Simulation summary

crystalline NbZr on amorphous HfO2 with 2 O/nm² between them by r2SCAN with HSE06 band edges (remark: a learned potential made the glass; doubtful) -> ΦBp 4.374 eV
a-ZrO₂/crystalline Zr₃TiC₄ interface, with 7 interfacial O atoms per nm² by r2SCAN with HSE06 band edges (remark: a learned potential made the glass; doubtful) -> ΦBp 4.038 eV